{"formula": "Pd2Ni", "sg": "I4/mmm", "case": "(100) surface, 6.8 Å film", "xc": "DFT-r2SCAN", "work function [eV]": 4.4}
{"formula": "monoclinic Ge2Bi2Se5", "sg": "Cm, No. 8", "xc": "DFT-PBEsol", "energy of formation [eV per atom]": -0.3}
{"formula": "pilsenite (Bi4Te3)", "case": "Pb(Bi) defect (6-fold site), 1 in 16", "xc": "PET-OMat-S (machine-learned potential)", "substitution energy [eV]": -0.5}
{"formula": "rhombohedral ZnCd6S2Se5", "sg": "R3m, No. 160", "case": "neutral Zn(Cd) defect (site 1 of 6), 42-atom cell", "xc": "DFT-HSE06", "calculated widest gap near the Fermi level [eV]": 1.614, "calculated gap between filled and empty levels [eV]": 1.614}
{"formula": "cubic Ca-Pt-Pd-In compound CaPtPdIn", "sg": "F-43m, No. 216", "case": "Hf(Ca) defect, 1 in 8", "xc": "DFT-HSE06", "density of states within about 0.4 eV of the Fermi level [states/eV per atom]": 0.385}
{"formula": "monoclinic BiAu2Pt2Ba2AsSb2", "sg": "Pm, No. 6", "xc": "DFT-r2SCAN", "reflectance at 589 nm [%]": 45.99, "refractive index at 589 nm": 2.790, "extinction coefficient at 589 nm": 2.510, "refractive index at 193 nm": 1.521, "extinction coefficient at 193 nm": 1.957}
{"formula": "orthorhombic ordered Cd0.4Hg0.6S0.6Se0.4", "sg": "Imm2, No. 44", "xc": "Stillinger-Weber (force field)", "remark": "without LO-TO splitting", "top optical phonon [cm⁻¹]": 355}
{"formula": "monoclinic hafnium tantalum selenide Hf2TaSe6", "sg": "C2/m, No. 12", "case": "ultrathin sheet, 1 layer", "xc": "r2SCAN+D3(BJ)", "remark": "doubtful", "work function [eV]": 5.0}
{"formula": "tetragonal Ta-Co compound Ta2Co", "sg": "I4/mcm, No. 140", "xc": "DFT-HSE06", "remark": "doubtful: it includes the strain energy of another functional's geometry", "energy of formation [eV per atom]": -0.1}
{"formula": "Co5GeSi4", "sg": "P4/m", "case": "(110) surface, 13.6 Å film", "xc": "DFT-HSE06", "density of states within about 0.2 eV of the Fermi level [states/eV per atom]": 0.197}
{"formula": "hexagonal Sc-Ru-Ir-Al compound Sc3Ru2IrAl3", "sg": "P-62m, No. 189", "case": "neutral Vac(Ru) defect, 27-atom cell", "xc": "SOGGA", "density of states within about 0.4 eV of the Fermi level [states/eV per atom]": 0.653}
{"formula": "monoclinic gallium vanadium oxide GaVO4", "sg": "P2/c, No. 13", "xc": "B1WC", "calculated band gap [eV]": 2.8}
{"formula": "SnS2", "sg": "I41/amd", "case": "Ge substituting for S, 1 in 16", "xc": "vdW-DF-cx", "remark": "doubtful: the moment doesn't fit the electron count, so bands are partly filled on this k-mesh", "net spin moment of the cell [μB]": 0.644, "largest spin moment on one atom [μB]": 0.262}
{"formula": "orthorhombic Co-Pt-Cu compound Co2Pt2Cu", "sg": "Imm2, No. 44", "xc": "SevenNet-0 (machine-learned potential)", "shear modulus (Hill average) [GPa]": 51.91, "Young's modulus (Hill average) [GPa]": 141.2, "Poisson's ratio (Hill average)": 0.360, "longitudinal speed of sound in a polycrystal [km/s]": 4.071, "transverse speed of sound in a polycrystal [km/s]": 1.905, "elastic Debye temperature [K]": 269.7}
{"formula": "monoclinic indium gallium aluminum phosphide InGa3Al2P6", "sg": "C2, No. 5", "xc": "DFT-PBEsol", "energy of formation [eV per atom]": -0.4}
{"formula": "(100)-oriented tetragonal Cu-In-Sn compound CuInSn surface", "sg": "P4/nmm, No. 129", "case": "11.2 Å film", "xc": "N12", "remark": "doubtful", "density of states within about 0.2 eV of the Fermi level [states/eV per atom]": 0.448}
{"formula": "triclinic NiLiSO4F", "sg": "P-1, No. 2", "case": "Pb(Li) defect, 1 in 4", "xc": "PBEsol+U", "remark": "doubtful: the moment doesn't fit the electron count, so bands are partly filled on this k-mesh", "calculated widest gap near the Fermi level [eV]": 2.277, "calculated gap between filled and empty levels [eV]": 0.000}
{"formula": "(001)-oriented orthorhombic CsI2Br surface", "sg": "Pnma, No. 62", "case": "9.7 Å film", "xc": "HSEsol", "calculated band gap [eV]": 2.9}
{"formula": "cubic Ca6GeO8", "sg": "Fm-3m, No. 225", "case": "neutral Vac(O) defect (6-fold site), 30-atom cell", "xc": "WC", "calculated widest gap near the Fermi level [eV]": 2.228, "calculated gap between filled and empty levels [eV]": 0.355}
{"formula": "(11-20)-oriented hexagonal Sc-Ag-Ga compound ScAgGa surface", "sg": "P63/mmc, No. 194", "case": "4.4 Å film", "xc": "DFT-PBEsol", "density of states within about 0.2 eV of the Fermi level [states/eV per atom]": 0.952}
{"formula": "(0001)-oriented hexagonal Ti-Co compound TiCo3 surface", "sg": "P63/mmc, No. 194", "case": "10.3 Å film", "xc": "r2SCAN+rVV10", "remark": "doubtful", "work function [eV]": 4.9}
{"formula": "orthorhombic barium magnesium phosphide Ba2MgP2", "sg": "Ibam, No. 72", "xc": "DFT (LDA)", "calculated widest gap near the Fermi level [eV]": 0.550, "calculated gap between filled and empty levels [eV]": 0.550}
{"formula": "In5P2As2Sb", "sg": "Cm", "case": "Mg substituting for In (next to 2 As and 2 P), 1 in 15", "xc": "MACE-MPA-0 (machine-learned potential)", "substitution energy [eV]": -0.6}
{"formula": "trigonal cesium yttrium cadmium bromide CsYCdBr6", "sg": "P312, No. 149", "xc": "DFT-PBEsol", "mean electron mass [electron masses]": 0.61}